At the HSE06 ΔSCF on r2SCAN+rVV10 geometries level, a surface Mg atom (bonded to 5 O, and to N of the adsorbate; 0.1 Å above the adsorbate-free surface's top heavy atom) beside intact adsorbed HNMe2 on pristine MgO (100) facet (at a coverage of 0.71/nm²) (remark: its calibration, in a metal, may not carry over) shows a core-level Mg 2p3/2 binding energy (from the vacuum level of the adsorbate-free surface, calibrated to one measured line) of 53.56 eV.
According to PBEsol ΔSCF on r2SCAN+rVV10 geometries, a Mg atom (bonded to 6 C, and to 2 O of the surface) of intact adsorbed MgCp2 on half-monolayer (2×1) phase of O in triply coordinated sites on Mo(110) (at a coverage of 0.89/nm²) (remark: its lab check passed, but had no case like this; partly dissociated, with a bond stretched by over 18%; its calibration, in a metal, may not carry over) has a core-level Mg 2p3/2 binding energy (from the Fermi level, calibrated to one measured line) of 50.48 eV.
At the PBEsol ΔSCF on r2SCAN+rVV10 geometries level, a Mg atom (bonded to 5 C, and to 2 O of the surface) of intact adsorbed MgCp2 on hydroxylated α-Al2O3(0001), with 15.3 bridging OH per nm² (coverage 0.73 per nm²) (remark: its lab check passed, but had no case like this; partly dissociated, with a bond stretched by over 18%; its calibration, in a metal, may not carry over) shows a core-level Mg 2p3/2 binding energy (from the vacuum level of the adsorbate-free surface, calibrated to one measured line) of 54.94 eV.
According to HSE06 ΔSCF on r2SCAN+rVV10 geometries, a Mg atom (bonded to 6 C, and to 2 O of the surface) of intact adsorbed MgCp2 on amorphous InGaZnO4 with 6.9 OH groups/nm² (at a coverage of 0.86/nm²) (remark: its lab check passed, but had no case like this; one small patch, and a learned potential made the glass; the surface is metastable, as it has a lower form; partly dissociated, with a bond stretched by over 18%; its calibration, in a metal, may not carry over; a bond of the surface opens) has a core-level Mg 2p3/2 binding energy (from the vacuum level of the adsorbate-free surface, calibrated to one measured line) of 55.42 eV.
At the HSE06 ΔSCF on r2SCAN+rVV10 geometries level, a Mg atom (bonded to 7 C, and to N of the surface) of intact adsorbed MgCp2 on (0001)-oriented β-Si3N4 with surface concentrations of 6.0 × 10¹⁴ NH2/cm² and 6.0 × 10¹⁴ NH/cm² (at a coverage of 0.67/nm²) (remark: its lab check passed, but had no case like this; partly dissociated, with a bond stretched by over 18%; its calibration, in a metal, may not carry over) shows a core-level Mg 2p3/2 binding energy (from the vacuum level of the adsorbate-free surface, calibrated to one measured line) of 54.75 eV.
At the r2SCAN ΔSCF on r2SCAN+rVV10 geometries level, a Mg atom (bonded to 6 C, and to O and Ir of the surface) of intact adsorbed MgCp2 on 0.25 ML O(fcc)/Ir(111)-(2×2) (at a coverage of 0.98/nm²) (remark: its lab check passed, but had no case like this; partly dissociated, with a bond stretched by over 18%; its calibration, in a metal, may not carry over) shows a core-level Mg 2p3/2 binding energy (from the Fermi level, calibrated to one measured line) of 50.69 eV.
At the r2SCAN ΔSCF on r2SCAN+rVV10 geometries level, a Mg atom (bonded to 6 C, and to 2 O of the surface) of intact adsorbed MgCp2 on amorphous HfO2 with 6.7 OH groups/nm² (at a coverage of 0.84/nm²) (remark: its lab check passed, but had no case like this; one small patch, and a learned potential made the glass; partly dissociated, with a bond stretched by over 18%; its calibration, in a metal, may not carry over) shows a core-level Mg 2p3/2 binding energy (from the vacuum level of the adsorbate-free surface, calibrated to one measured line) of 54.64 eV.
According to PBEsol ΔSCF on r2SCAN+rVV10 geometries, a Mg atom (in C5H5Mg; bonded to 5 C, and to O of the surface) of reacted MgCp2 (split into C5H5Mg (on O) and C5H5 (on Si)) on dried amorphous SiO2 surface with strained, exposed Si and a free OH density of 1.4 nm⁻² (at a coverage of 0.69/nm²) (remark: its lab check passed, but had no case like this; one small patch, and a learned potential made the glass; the surface is metastable, as it has a lower form; its calibration, in a metal, may not carry over; other products may be lower) has a core-level Mg 2p3/2 binding energy (from the vacuum level of the adsorbate-free surface, calibrated to one measured line) of 56.95 eV.